Simulation summary

Mo3WSe8 (space group Pm) by r2SCANh => theoretical band gap 1.6 eV
monoclinic Ba2LaTaO6 (barium lanthanum tantalum oxide) (space group P21/c, No. 14) by PET-MAD-S 1.6 (machine-learned potential) => volume 16 Å³/atom
HfSn3S6Se2 (space group P3m1), -3% biaxial strain in the (10-10) plane by r2SCAN+D3(BJ) => theoretical band gap 0.4 eV
hexagonal BaHOBr (space group P63mc, No. 186), in the SrHOBr lattice by r²SCAN => shear modulus (Hill average) 11.88 GPa, Young's modulus (Hill average) 33.37 GPa, elastic constant C11 70.12 GPa, elastic constant C12 56.78 GPa, elastic constant C13 41.86 GPa
tetragonal Hf-Fe-Pd compound HfFePd6 (space group P4/mmm, No. 123), ε_biax = -2.4% in the (001) plane by HSE => magnetic moment 0.6 μB/atom
orthorhombic CH4N2Se (space group P21212, No. 18) by rVV10 => volume 12 Å³/atom
BaAu2P2 (space group I4/mmm) by SOGGA => formation energy -0.5 eV/atom
A-type Pu2O3, +2.4% axial strain in the [11-20] direction by r²SCAN => magnetic moment 2.0 μB/atom
tetragonal Pd-Cu-Cd compound Pd5CuCd4 (space group P4/mmm, No. 123) by PET-OMat-S (machine-learned potential) => formation energy -0.4 eV/atom
monoclinic Ga2Al3P5 (gallium aluminum phosphide) (space group Cm, No. 8), +1.5% axial strain in the [100] direction by GGA-PBEsol => theoretical band gap 1.4 eV
hexagonal FeMg6Ge2 (iron magnesium germanide) (space group P-62m, No. 189), ε_biax = -4.5% in the (11-20) plane by r²SCAN => strain normal to the (11-20) plane 2.970 %
orthorhombic CrMnAs2 (chromium manganese arsenide) (space group Pmn21, No. 31), ε_biax = +1% in the (100) plane by HSE (remark: doubtful: it relaxed to a cell whose proportions differ from the given one's by over 8%) => theoretical band gap 0.0 eV
trigonal Ga6NP4As (space group P3m1, No. 156), at a pressure of 5 GPa by HSE (remark: doubtful: the run may have ended in a false, metastable or unconverged electronic or spin state) => theoretical smallest direct gap 0.157 eV
tetragonal Fe-Co-Al compound FeCo5Al4 (space group P4/mmm, No. 123), at a pressure of 15 GPa by GGA-PBEsol => magnetic moment 0.5 μB/atom
Ag2Cd2InGa (space group Pm), +1.2% biaxial strain in the (001) plane by r²SCAN => theoretical band gap 0.0 eV
trigonal Ga2ZnGeO6 (space group P-3m1, No. 164) by r2SCAN+D3(BJ) => volume 11 Å³/atom